r2SCAN predicts that lanthanum scandium silver oxide (La₂ScAgO) [P4/mmm, tetragonal] has a ρλ product along the least favorable axis of 22.0 ×10⁻¹⁶ Ω m² and a degree of transport spin polarisation of -7 %.
r2SCAN gives tantalum silicide (TaSi) [Immm, orthorhombic] a mean Bader effective charge QB of Ta of 0.91 e and a mean Bader effective charge QB of Si of -0.91 e.
r²SCAN+rVV10 gives PaHTeBr [R3m, rhombohedral] a calculated band gap including spin-orbit coupling of 0.00 eV.
r²SCAN+rVV10 gives Cs₄Th₂(P₂S₆)₃ [P1̄, triclinic] an E_above_hull of 0.0 meV/atom, an energy of cohesion of 4.19 eV per atom, a density of 3.60 g/cc and a formation energy E_f calculated with spin–orbit coupling (SOC) of -1.109 eV per atom.
r²SCAN+rVV10 gives La3IrSb [Pnma] a formation energy from the elements of -1.00 eV per atom.
r2SCAN gives magnesium copper germanide (Mg₃Cu₄Ge₂) [P6̄2m, hexagonal] a DOS(EF) of 0.36 per eV per atom.
r²SCAN + spin-orbit coupling predicts that hafnium zirconium oxide (Hf₃ZrO₈) [P1̄, triclinic] has a magnitude of the valence-band spin splitting of 0.00 meV, an α (VB spin splitting) of 0.00 eV Å, a spin splitting ΔCB of 0.00 meV and a conduction-band spin-splitting coefficient α of 0.00 eV Å.
r²SCAN+rVV10 gives actinium mercury sulfide (Ac₂HgS₄) [C2/m, monoclinic] an E_above_hull of 30 meV/atom, an energy of cohesion of 4.83 eV per atom, a density of 5.99 g/cc and a formation energy E_f calculated with spin–orbit coupling (SOC) of -1.864 eV per atom.
r2SCAN predicts that BaBiSbO₆ [P3̄1c, trigonal] has a bulk modulus B of 86 GPa.
r2SCAN gives sodium europium manganese hydride (NaEuMnH₆) [F4̄3m, cubic] a μ0M of 0.62 T.
HSE06 predicts that lithium thallium manganese chloride (LiTlMnCl₄) [P2₁/m, monoclinic] has a calculated Eg of 5.00 eV.
r2SCAN gives intermetallic MgNi [Pm3̄m, cubic] a spectral position of the reflectivity minimum of 420 nm and a reflectance at the dip minimum of 35 %.
r2SCAN predicts that niobium iron boride (NbFeB₃) [Cmcm, orthorhombic] has an elastic stiffness C44 of 202 GPa, an elastic stiffness C55 of 234 GPa and an elastic stiffness C66 of 201 GPa.
r2SCAN gives tantalum oxide (Ta₂O₅) [C2, monoclinic] a density-of-states mass of conduction electrons of 2.0 m0, a NC (300 K) of 7e+19 cm^-3, an energy separation between the two lowest conduction bands of 1.16 eV, an effective mass (holes) of 1.1 m0, a density of states effective mass of holes of 1.7 m0 and a valence band effective density of states Nv at 300 K of 5.4e+19 cm^-3.
r2SCAN gives La₃TeO₇ [Cmcm, orthorhombic] a color coordinate L* of 45, an a* of 0.00, a CIE b* of -7 and a CIELAB chroma C* of 7.
r2SCAN gives lanthanum magnesium iridium oxide (LaMgIrO₆) [P312, trigonal] an unscreened Drude plasma energy of 1.16 eV, a minimum unscreened ħω_p over polarizations of 1.03 eV, an energy of the lowest plasmon mode of 0.77 eV, an extent of the optically clear region above the plasmon energy of 0.36 eV, a solar-weighted absorptance of an optically thick sample of 69 % and a visible light transmittance of a 10 nm film of 40 %.